DFT results

compound & symmetry & case & functional & result & observed \\
\hline
Li$_{3}$Ag$_{2}$Zn$_{4}$(0001) slab & P$\bar{3}$m1, no. 164 & - & DFT (r2SCAN) & E$_{vac}$ − E$_{F}$ 2.84 eV & - \\
2H-MoS$_{2}$ & P6$_{3}$/mmc, no. 194 & temperature: 300 & Boltzmann equation in r2SCAN+rVV10 & direction-averaged lattice thermal conductivity κ$_{L}$ at 300 K from dispersion-corrected r2SCAN 68.3 W/m-K; lattice contribution to the thermal conductivity along the least conducting axis at 300 K, calculated by solving the BTE with the r²SCAN functional 4.39 W/m-K; κ$_{L}$,max/κ$_{L}$,min at 300 K (r2SCAN, BTE) 22.87; mean relative phonon linewidth at 300 K (BTE, r2SCAN) 0.19 %; relative coherence contribution to the lattice thermal conductivity at 300 K (BTE, r2SCAN) 0.05 % & thermal conductivity = 52 W/(m K) (298 K, few-layer) \\
CsKFe2Si2O8 & P21 & - & r2SCAN+U+rVV10 & net magnetization 0.00 μ_B/atom & - \\
Ce$_{2}$O$_{2}$Se & P$\bar{3}$m1, no. 164 & - & DFT (r2SCAN) & volume per atom 19.9 Å³/atom & - \\
AgCu2Sc3Se6 & P31m & temperature: 300 & Boltzmann equation in PET-MAD, on a structure that the potential relaxed and DFT didn't & average κ$_{L}$ at 300 K (MLIP, BTE) 1.03 W/m-K; phonon thermal conductivity in the direction of highest conductivity at 300 K from Boltzmann transport calculations with an ML potential 1.16 W/m-K; lattice contribution to the thermal conductivity at 300 K, minimized over direction (Boltzmann equation, ML interatomic potential) 0.78 W/m-K; MLIP-based Boltzmann-transport lattice thermal conductivity anisotropy (highest/lowest direction) at 300 K 1.49; average isotopically pure lattice thermal conductivity at 300 K (BTE, machine-learning potential) 1.03 W/m-K; mean relative phonon linewidth at 300 K (BTE, machine-learning potential) 6.00 % & - \\
CrV$_{3}$N$_{4}$ & P$\bar{6}$m2, no. 187 & - & DFT (r2SCAN) & intrinsic resistivity at 300 K 13.3 uOhm cm & - \\
La$_{3}$Al$_{5}$O$_{12}$ garnet & - & - & hybrid DFT (HSE06) & formation energy per atom -3.31 eV/atom & - \\
ScGe$_{2}$ & Cmcm, no. 63 & - & DFT (r2SCAN) & bulk elastic modulus 86 GPa & - \\
RhNbO$_{4}$ & I4$_{1}$md, no. 109 & temperature: 300 & hybrid DFT (HSE06) & highest principal lattice thermal conductivity at 300 K from the Peierls–Boltzmann equation with the HSE06 hybrid functional 11.26 W/m-K; mean phonon thermal conductivity κ$_{ph}$ at 300 K for isotopically pure material (Boltzmann transport, HSE06) 10.79 W/m-K; 4ph share of the total scattering rate of heat-carrying phonons at 300 K (HSE06 phonon BTE) 8.4 %; mean free path above which phonons carry half of the heat at 300 K (Boltzmann transport, HSE06) 62.4 nm; HSE06 lattice thermal conductivity in the a direction at 300 K from the phonon BTE 11.26 W/m-K; κ$_{L}$ along b at 300 K (BTE, HSE06) 11.26 W/m-K & - \\
Bi$_{2}$PdO$_{4}$ & P4/ncc, no. 130 & - & DFT-PBEsol & bulk elastic modulus 58 GPa & - \\
NiCo$_{2}$Te$_{4}$ & Fd$\bar{3}$m, no. 227 & - & DFT (r2SCAN) & min ω$_{opt}$(Γ) 97 1/cm; highest zone-centre vibrational wavenumber excluding the longitudinal-optical (LO) shift 245 1/cm & - \\
La$_{12}$Ni$_{5}$Bi & Immm, no. 71 & - & r2SCAN, with independent particles & k (film, λ = 193 nm) 1.72; film n at 193 nm 0.69; thickness giving an optical density (OD) of 3 at a wavelength of 193 nm 67 nm & - \\
Sc$_{2}$TaB$_{6}$(10$\bar{1}$0) slab & P6/mmm, no. 191 & - & DFT (r2SCAN) & surface energy per unit area 3.21 J/m^2 & - \\
Cr$_{2}$TiV$_{2}$O$_{10}$ & P2$_{1}$/c, no. 14 & - & r2SCAN+U & density ρ 4.10 g/cm3; formation energy ΔE$_{cp}$ relative to the most competing phases 23 meV per atom & - \\
Rb$_{2}$AgI & P4/mmm, no. 123 & element: Ag & r2SCAN+rVV10, harmonic & lowest zone-centre optical mode frequency calculated with r2SCAN (negative if imaginary) 20 1/cm; r2SCAN maximum zone-center phonon frequency without the nonanalytic correction 90 1/cm; lowest wavenumber of the cell-doubling phonons calculated with r2SCAN (negative if imaginary) 15 1/cm; largest-magnitude imaginary frequency in the r2SCAN phonon spectrum (shown as negative, 0 if none) 0 1/cm; highest frequency in the r²SCAN phonon dispersion 101 1/cm; mode-averaged phonon frequency ω$_{avg}$ from the r2SCAN meta-GGA 56 1/cm & - \\
Zn8(NH2)8ClF7 & P1 & - & r2SCAN, of the electrons alone, at long wavelengths & birefringence Δn 0.047; index of refraction 1.536 & - \\
NF3 & P63 & - & r2SCAN+rVV10 & calculated electronic band gap 7.15 eV & - \\
KSr$_{3}$Ti$_{2}$Ta$_{2}$O$_{12}$ & P4/mmm, no. 123 & - & G₀W₀@r2SCAN & G0W0 band narrowing at the Fermi level (r2SCAN starting point) 7 %; occupied quasiparticle bandwidth from one-shot GW on r2SCAN 0.57 eV; quasiparticle renormalization factor Z at E$_{F}$ from G₀W₀ on top of r²SCAN 0.59 & - \\
K3Cu2MgF9 & P4/nbm & - & DFT (r2SCAN) & largest local moment 0.75 Bohr magnetons; spontaneous magnetization 0.00 T; energy by which FM order is favored over the best competing order -25 meV per magnetic atom & - \\
Sr$_{2}$Te$_{5}$Cl$_{2}$ & Cmcm, no. 63 & wavelength: 633, thickness: 10 & DFT (r2SCAN) & lowest of the three principal plasma energies 0.01 eV; ratio of the second-largest to the largest principal plasma energy 0.99; transparency bandwidth above the lowest plasmon energy 0.00 eV; reflectivity R(λ = 633 nm) 69 %; localised surface plasmon Q factor (−ε$_{1}$/ε$_{2}$) for 633 nm light 7.45; L* 86 & - \\
Zn$_{2}$AuGaTe$_{4}$ & I$\bar{4}$2m, no. 121 & temperature: 900, bands: hse06, carriers: electrons, doping: 19 & perturbation theory (r2SCAN) & ε$_{∞}$ (AMSET input) 10.4 & - \\
La3TaV2O9 & P21/c & gap: own, wavelength: 589, thickness: 50 & r2SCAN+U with independent particles and r2SCAN+U's gap & polarization anisotropy of the absorption onset 0.02 eV; α at λ = 589 nm 26.99 per μm; theoretical maximum solar cell efficiency for a film 50 nm thick 17.3 %; ε$_{∞}$ (IPA) 6.11 & - \\
NiAlSi(2 1 0) slab & Cmce, no. 64 & spin polarisation off & DFT (r2SCAN) & surface energy per unit area 1.56 J/m^2 & - \\
CoRuSiP & Pmn2$_{1}$, no. 31 & - & Meep, on r2SCAN & wire-grid polarizer extinction ratio at 193 nm 28.0 dB; wire-grid transmission for the passed polarisation at 193 nm 31 % & - \\